DFT results

## BeSiP2 (I-42d), Be vacancy, in the growth that favours it most
r²SCAN with HSE06 band edges results
remark: further charges may be stable
formation energy E_f of the defect with charge +2 for a Fermi level at the top of the valence band: 1.90 eV
formation energy E_f of the defect with charge +1 for a Fermi level at the top of the valence band: 2.64 eV
formation energy E_f of the defect with charge -2 for a Fermi level at the top of the valence band: 4.28 eV

## LiSr₄Si₄N₈F (P4nc), (1 0 0) facet, SrSi-terminated, with N beneath, from the bulk band edges
hybrid DFT (HSE06) results
valence band maximum below the vacuum level: 3.36 eV

## InGaZnO4 (P2/m), Zn on Ga's site next to a vacancy of Ga, an ordered alloy
DFT (r2SCAN) results
remark: the host may rearrange around Zn_Ga–v_Ga(-1)
metastable double acceptor level (-1/-2) above Ev: 0.92 eV

## bismuth oxyiodate (BiO(IO₃)) (Pca2₁), Bi self-interstitial, in equilibrium with the host's decomposition products
r²SCAN+rVV10 with HSE06 band edges results
formation energy E_f of the defect with charge +3 for a Fermi level at the top of the valence band: -0.48 eV
formation energy E_f of the defect with charge +2 for a Fermi level at the top of the valence band: 1.91 eV
formation energy E_f of the defect with charge +1 for a Fermi level at the top of the valence band: 3.10 eV
formation energy E_f of the defect with charge 0 for a Fermi level at the top of the valence band: 5.57 eV
formation energy E_f of the defect with charge -1 for a Fermi level at the top of the valence band: 6.86 eV

## HgCd₂Te₂Se (Cmc2₁), (1 1 0) facet, HgCdTeSe-terminated, with Cd beneath, from the bulk band edges
hybrid DFT (HSE06) results
electron affinity χ: 4.68 eV

## rhombohedral yttrium oxyfluoride, interstitial B (Bᵢ) diffusion, 3+ charge state
hybrid DFT (HSE06) results
remark: In r2SCAN a form with the displaced host atom further from the guest, or the host further rearranged, lies up to 0.2 eV below the lowest compact form; In r2SCAN the search met a form with two or more host atoms on other elements' sites, 1.2 eV under the path's top
migration energy barrier Em parallel to the (0 0 1) plane: 1.00 eV

## BaHI₃O₉ (P2₁/c), missing O atom, position 4e, fractional coordinates 0.23, 0.63, 0.49, with the crystal's decomposition phases as atomic reservoirs
r²SCAN with HSE06 band edges results
remark: further charges may be stable
formation energy E_f of the defect with charge +2 for a Fermi level at the top of the valence band: -1.73 eV
formation energy E_f of the defect with charge +1 for a Fermi level at the top of the valence band: -0.11 eV
formation energy E_f of the defect with charge 0 for a Fermi level at the top of the valence band: 1.56 eV

## LiAlSi₂O₆ (C2/c), N replacing O, 8f site at (0.11, 0.42, 0.14)
r²SCAN with HSE06 band edges results
remark: further charges may be stable
acceptor level (0/-1) above Ev: 2.83 eV
acceptor level (0/-1) below Ec: 4.71 eV

## K₂AuSb (Cmcm), (1 1 0) facet, terminated by a half-occupied layer of K, with Sb beneath, from the bulk band edges
r²SCAN+rVV10 results
valence band maximum below the vacuum level: 2.56 eV

## ZnRh₁.₅Ga₀.₅O₄ (Fd3̄m), random alloy
DFT (r2SCAN) results
atomic volume: 10.9 Å³/atom

## Sr₃B₆O₁₁F₂ (P2₁), Li replacing Sr, Wyck. 2a, frac. coords. 0.02 0 0.24
hybrid DFT (HSE06) results
remark: further charges may be stable
acceptor level (0/-1) above Ev: 0.92 eV
acceptor level (0/-1) below Ec: 6.32 eV

## Li₄TaNb₃O₁₂ (R3), neutral missing Ta atom, in the tantalum-rich limit
DFT (r2SCAN) results
formation energy of the unrelaxed defect: 20.38 eV
Δμ_tot: 1 μB

## cubic yttrium oxide, complex of an O self-interstitial and Al replacing Y
hybrid DFT (HSE06) results
binding energy of the complex (Fermi level at the host's own trapped hole's level, positive = bound): 0.34 eV
binding energy of the complex (Fermi level in the middle of the gap, positive = bound): 0.20 eV
binding energy of the complex (Fermi level at the conduction band minimum, positive = bound): -0.15 eV
binding energy of the complex (neutral pair from neutral constituents, positive = bound): 0.81 eV

## monoclinic hafnium oxide, interstitial Ta (Taᵢ) diffusion, 2+ charge state, unpaired electrons: 1
DFT (r2SCAN) results
migration barrier Em in the [1 0 1] direction: 2.70 eV
activation barrier for 3D migration (upper bound): 2.97 eV

## ZnSiAsP (I2₁2₁2₁), Li replacing Zn, under the most favorable growth conditions for the defect
r²SCAN with HSE06 band edges results
formation energy E_f of the defect with charge 0 for a Fermi level at the top of the valence band: 1.19 eV
formation energy E_f of the defect with charge -1 for a Fermi level at the top of the valence band: 1.23 eV

## stannite CuZn₂GaS₄, N replacing S
r²SCAN with HSE06 band edges results
remark: further charges may be stable
number of unpaired electrons in the 0 charge state: 1
number of unpaired electrons in the -1 charge state: 0.00